DFT results

We ran r²SCAN+rVV10 and r²SCAN on Sr(OH)2·H2O (Pmc21) and found that its frequency of the strongest IR mode is 2875 cm⁻¹, its integrated intensity of the strongest infrared absorption band is 2401 km/mol, its sum of IR intensities is 6380 km/mol and its wavenumber of the highest-lying longitudinal polar phonon is 3778 cm⁻¹.
When type-I clathrate Si is calculated with r2SCAN, the frequency of the strongest IR mode is 381 cm⁻¹, the integrated intensity of the strongest infrared absorption band is 0.67 km/mol, the sum of IR intensities is 2.13 km/mol and the wavenumber of the highest-lying longitudinal polar phonon is 469 cm⁻¹. As measured, Si (diamond, Fd-3m) has a zone-centre LO phonon of 508 cm⁻¹ (290 K).
When BaO2 (P21/c) is calculated with r2SCAN, the frequency of the strongest IR mode is 201 cm⁻¹, the integrated intensity of the strongest infrared absorption band is 215 km/mol, the sum of IR intensities is 858 km/mol and the wavenumber of the highest-lying longitudinal polar phonon is 886 cm⁻¹.
When Te3Tl2 (C2/c) is calculated with r²SCAN+rVV10 and r²SCAN, the frequency of the strongest IR mode is 80 cm⁻¹, the integrated intensity of the strongest infrared absorption band is 279 km/mol, the sum of IR intensities is 1020 km/mol and the wavenumber of the highest-lying longitudinal polar phonon is 122 cm⁻¹.
When B5CuO10Tm (Ibam) is calculated with r²SCAN and HSE06, the frequency of the strongest IR mode is 1375 cm⁻¹, the integrated intensity of the strongest infrared absorption band is 4113 km/mol, the sum of IR intensities is 16513 km/mol and the wavenumber of the highest-lying longitudinal polar phonon is 1555 cm⁻¹.
We ran r2SCAN on Ruddlesden–Popper La2Li2O10Ti3 and found that its frequency of the strongest IR mode is 70 cm⁻¹, its integrated intensity of the strongest infrared absorption band is 4214 km/mol, its sum of IR intensities is 25378 km/mol and its wavenumber of the highest-lying longitudinal polar phonon is 888 cm⁻¹.
We ran r2SCAN on CFO3Rb3 (R-3c) and found that its frequency of the strongest IR mode is 1373 cm⁻¹, its integrated intensity of the strongest infrared absorption band is 2558 km/mol, its sum of IR intensities is 3301 km/mol and its wavenumber of the highest-lying longitudinal polar phonon is 1439 cm⁻¹.
When Li8CeO6 (R-3) is calculated with r2SCAN, the frequency of the strongest IR mode is 507 cm⁻¹, the integrated intensity of the strongest infrared absorption band is 3030 km/mol, the sum of IR intensities is 8986 km/mol and the wavenumber of the highest-lying longitudinal polar phonon is 725 cm⁻¹.
We ran r²SCAN+rVV10 and r²SCAN on Rb2Te2 (P-62m) and found that its frequency of the strongest IR mode is 94 cm⁻¹, its integrated intensity of the strongest infrared absorption band is 66.8 km/mol, its sum of IR intensities is 132 km/mol and its wavenumber of the highest-lying longitudinal polar phonon is 112 cm⁻¹.
When HfV2O6 (Cm) is calculated with r²SCAN+U and HSE06, the frequency of the strongest IR mode is 595 cm⁻¹, the integrated intensity of the strongest infrared absorption band is 2211 km/mol, the sum of IR intensities is 12777 km/mol and the wavenumber of the highest-lying longitudinal polar phonon is 929 cm⁻¹.
We ran r²SCAN+rVV10 and r²SCAN on Mg2TeS (R3m) and found that its frequency of the strongest IR mode is 277 cm⁻¹, its integrated intensity of the strongest infrared absorption band is 796 km/mol, its sum of IR intensities is 1342 km/mol and its wavenumber of the highest-lying longitudinal polar phonon is 394 cm⁻¹.
We ran r²SCAN+U+rVV10 and HSE06 on vacancy-ordered double perovskite Cl6Cs2W and found that its frequency of the strongest IR mode is 297 cm⁻¹, its integrated intensity of the strongest infrared absorption band is 652 km/mol, its sum of IR intensities is 920 km/mol and its wavenumber of the highest-lying longitudinal polar phonon is 321 cm⁻¹.